Calculated properties

Al2SbAs (P-4m2, #115) by r²SCAN+rVV10 and r²SCAN -> frequency of the strongest Raman-active phonon 367 cm-1, percentage contribution of the strongest mode to the total integrated Raman intensity 42, differential Raman cross section per unit volume of the strongest line 1100 ×10⁻⁹ per cm per sr, spectrally integrated Raman efficiency (all bands) 2500 ×10⁻⁹ per cm per sr, mean optical dielectric constant 9.36
MgBe2Se3 (Cc, #9) by r2SCAN -> frequency of the strongest Raman-active phonon 181 cm-1, percentage contribution of the strongest mode to the total integrated Raman intensity 25, differential Raman cross section per unit volume of the strongest line 70 ×10⁻⁹ per cm per sr, spectrally integrated Raman efficiency (all bands) 280 ×10⁻⁹ per cm per sr, mean optical dielectric constant 5.15
Ba2Ga2SiO7 (P2_1, #4) by r2SCAN -> frequency of the strongest Raman-active phonon 485 cm-1, percentage contribution of the strongest mode to the total integrated Raman intensity 12, differential Raman cross section per unit volume of the strongest line 19 ×10⁻⁹ per cm per sr, spectrally integrated Raman efficiency (all bands) 160 ×10⁻⁹ per cm per sr, mean optical dielectric constant 3.09
Sc3AlO6 (Cmc2_1, #36) by r2SCAN -> frequency of the strongest Raman-active phonon 373 cm-1, percentage contribution of the strongest mode to the total integrated Raman intensity 10, differential Raman cross section per unit volume of the strongest line 33 ×10⁻⁹ per cm per sr, spectrally integrated Raman efficiency (all bands) 330 ×10⁻⁹ per cm per sr, mean optical dielectric constant 4.18
Ag2O3 (Fdd2, #43) by r2SCAN -> frequency of the strongest Raman-active phonon 352 cm-1, percentage contribution of the strongest mode to the total integrated Raman intensity 34, differential Raman cross section per unit volume of the strongest line 14000 ×10⁻⁹ per cm per sr, spectrally integrated Raman efficiency (all bands) 41000 ×10⁻⁹ per cm per sr, mean optical dielectric constant 11.37
MgGa2Te2Se2 (C2) by r²SCAN+rVV10 and r²SCAN -> frequency of the strongest Raman-active phonon 102 cm-1, percentage contribution of the strongest mode to the total integrated Raman intensity 39, differential Raman cross section per unit volume of the strongest line 3900 ×10⁻⁹ per cm per sr, spectrally integrated Raman efficiency (all bands) 10000 ×10⁻⁹ per cm per sr, mean optical dielectric constant 6.87
ZnO (P3m1, #156) by r2SCAN -> frequency of the strongest Raman-active phonon 86 cm-1, percentage contribution of the strongest mode to the total integrated Raman intensity 32, differential Raman cross section per unit volume of the strongest line 16 ×10⁻⁹ per cm per sr, spectrally integrated Raman efficiency (all bands) 50 ×10⁻⁹ per cm per sr, mean optical dielectric constant 4.46; vs experimental value: ZnO (wurtzite, P63mc): electronic permittivity 3.75
YScO3 (P6_3cm, #185) by r2SCAN -> frequency of the strongest Raman-active phonon 496 cm-1, percentage contribution of the strongest mode to the total integrated Raman intensity 28, differential Raman cross section per unit volume of the strongest line 100 ×10⁻⁹ per cm per sr, spectrally integrated Raman efficiency (all bands) 360 ×10⁻⁹ per cm per sr, mean optical dielectric constant 3.97
KLaO2 (R-3m, #166) by r2SCAN -> frequency of the strongest Raman-active phonon 280 cm-1, percentage contribution of the strongest mode to the total integrated Raman intensity 96, differential Raman cross section per unit volume of the strongest line 250 ×10⁻⁹ per cm per sr, spectrally integrated Raman efficiency (all bands) 260 ×10⁻⁹ per cm per sr, mean optical dielectric constant 3.47
BaCuAsS4 (I-4, #82) by r²SCAN+rVV10 and r²SCAN -> frequency of the strongest Raman-active phonon 358 cm-1, percentage contribution of the strongest mode to the total integrated Raman intensity 50, differential Raman cross section per unit volume of the strongest line 19000 ×10⁻⁹ per cm per sr, spectrally integrated Raman efficiency (all bands) 38000 ×10⁻⁹ per cm per sr, mean optical dielectric constant 6.37
BeCdSn2P4 (I-4) by r2SCAN -> frequency of the strongest Raman-active phonon 291 cm-1, percentage contribution of the strongest mode to the total integrated Raman intensity 36, differential Raman cross section per unit volume of the strongest line 9300 ×10⁻⁹ per cm per sr, spectrally integrated Raman efficiency (all bands) 26000 ×10⁻⁹ per cm per sr, mean optical dielectric constant 10.34
Ca4Zn3F14 (P-62m) by r2SCAN -> frequency of the strongest Raman-active phonon 203 cm-1, percentage contribution of the strongest mode to the total integrated Raman intensity 18, differential Raman cross section per unit volume of the strongest line 6.5 ×10⁻⁹ per cm per sr, spectrally integrated Raman efficiency (all bands) 36 ×10⁻⁹ per cm per sr, mean optical dielectric constant 2.37
CdGaPS (R3m, #160) by r2SCAN -> frequency of the strongest Raman-active phonon 340 cm-1, percentage contribution of the strongest mode to the total integrated Raman intensity 41, differential Raman cross section per unit volume of the strongest line 280 ×10⁻⁹ per cm per sr, spectrally integrated Raman efficiency (all bands) 680 ×10⁻⁹ per cm per sr, mean optical dielectric constant 7.48
ZrS2 (P6_3mc, #186) by r²SCAN+rVV10 and r²SCAN -> frequency of the strongest Raman-active phonon 322 cm-1, percentage contribution of the strongest mode to the total integrated Raman intensity 67, differential Raman cross section per unit volume of the strongest line 2700 ×10⁻⁹ per cm per sr, spectrally integrated Raman efficiency (all bands) 4000 ×10⁻⁹ per cm per sr, mean optical dielectric constant 7.86; vs experimental value: ZrS2 (CdI2 type, P-3m1): electronic permittivity 9.23 (in the basal plane, 298 K, infrared reflectance)
CaTiSiO5 (C2/c, #15) by r2SCAN -> frequency of the strongest Raman-active phonon 425 cm-1, percentage contribution of the strongest mode to the total integrated Raman intensity 14, differential Raman cross section per unit volume of the strongest line 72 ×10⁻⁹ per cm per sr, spectrally integrated Raman efficiency (all bands) 500 ×10⁻⁹ per cm per sr, mean optical dielectric constant 4.11
10H-ZnS by r2SCAN -> frequency of the strongest Raman-active phonon 274 cm-1, percentage contribution of the strongest mode to the total integrated Raman intensity 41, differential Raman cross section per unit volume of the strongest line 15 ×10⁻⁹ per cm per sr, spectrally integrated Raman efficiency (all bands) 37 ×10⁻⁹ per cm per sr, mean optical dielectric constant 5.42; vs experimental value: ZnS (cubic, F-43m): electronic permittivity 5.13
YAgTe2 (P-421m) by r²SCAN+rVV10 and r²SCAN -> frequency of the strongest Raman-active phonon 149 cm-1, percentage contribution of the strongest mode to the total integrated Raman intensity 44, differential Raman cross section per unit volume of the strongest line 2300 ×10⁻⁹ per cm per sr, spectrally integrated Raman efficiency (all bands) 5100 ×10⁻⁹ per cm per sr, mean optical dielectric constant 9.74
C5H6BiCl4N (Cc, #9) by r²SCAN+rVV10 and r²SCAN -> frequency of the strongest Raman-active phonon 283 cm-1, percentage contribution of the strongest mode to the total integrated Raman intensity 16, differential Raman cross section per unit volume of the strongest line 290 ×10⁻⁹ per cm per sr, spectrally integrated Raman efficiency (all bands) 1900 ×10⁻⁹ per cm per sr, mean optical dielectric constant 3.22
C4H8ClLiO2 (P2_12_12_1, #19) by r²SCAN+rVV10 and r²SCAN -> frequency of the strongest Raman-active phonon 3006 cm-1, percentage contribution of the strongest mode to the total integrated Raman intensity 14, differential Raman cross section per unit volume of the strongest line 56 ×10⁻⁹ per cm per sr, spectrally integrated Raman efficiency (all bands) 400 ×10⁻⁹ per cm per sr, mean optical dielectric constant 2.39
TlBe2(BO3)F2 (R32, #155) by r2SCAN -> frequency of the strongest Raman-active phonon 109 cm-1, percentage contribution of the strongest mode to the total integrated Raman intensity 25, differential Raman cross section per unit volume of the strongest line 7.7 ×10⁻⁹ per cm per sr, spectrally integrated Raman efficiency (all bands) 31 ×10⁻⁹ per cm per sr, mean optical dielectric constant 2.67
SrGeS2 (Pm, #6) by r2SCAN -> frequency of the strongest Raman-active phonon 125 cm-1, percentage contribution of the strongest mode to the total integrated Raman intensity 35, differential Raman cross section per unit volume of the strongest line 7900 ×10⁻⁹ per cm per sr, spectrally integrated Raman efficiency (all bands) 22000 ×10⁻⁹ per cm per sr, mean optical dielectric constant 7.92
K2NdP5O15 (Cc, #9) by r2SCAN -> frequency of the strongest Raman-active phonon 1180 cm-1, percentage contribution of the strongest mode to the total integrated Raman intensity 20, differential Raman cross section per unit volume of the strongest line 37 ×10⁻⁹ per cm per sr, spectrally integrated Raman efficiency (all bands) 180 ×10⁻⁹ per cm per sr, mean optical dielectric constant 2.50
W2MoSe2S4 (P3m1, #156) by r²SCAN+rVV10 and r²SCAN -> frequency of the strongest Raman-active phonon 247 cm-1, percentage contribution of the strongest mode to the total integrated Raman intensity 38, differential Raman cross section per unit volume of the strongest line 1500 ×10⁻⁹ per cm per sr, spectrally integrated Raman efficiency (all bands) 4000 ×10⁻⁹ per cm per sr, mean optical dielectric constant 10.91
CsGeB3O7 (Pna2_1, #33) by r2SCAN -> frequency of the strongest Raman-active phonon 426 cm-1, percentage contribution of the strongest mode to the total integrated Raman intensity 17, differential Raman cross section per unit volume of the strongest line 26 ×10⁻⁹ per cm per sr, spectrally integrated Raman efficiency (all bands) 150 ×10⁻⁹ per cm per sr, mean optical dielectric constant 2.52